Calculated properties

Ag2ZnSiS4 in Pc, O substituting for S (site 2 of 4), 1 in 16 by DFT-r2SCAN => calculated width of the largest electronic gap close to EF 2.167 eV, calculated E_gap (HOMO-LUMO) 2.167 eV [lab value: undoped Ag2ZnSiS4 (monoclinic, Pc): band gap 3.28 eV (direct)]
B4P3Sb in Amm2 by DFT-HSE06 => calculated width of the largest electronic gap close to EF 1.064 eV, calculated E_gap (HOMO-LUMO) 1.064 eV
monoclinic Rb2PtAs2 in C2/c by DFT-r2SCAN => calculated width of the largest electronic gap close to EF 0.749 eV, calculated E_gap (HOMO-LUMO) 0.749 eV
orthorhombic Ba3CaSe4 in Cmmm, I(Se) center (next to 5 Ba and 1 Ca), substituted fraction x = 1/16 by DFT-r2SCAN => calculated width of the largest electronic gap close to EF 2.328 eV, calculated E_gap (HOMO-LUMO) 0.000 eV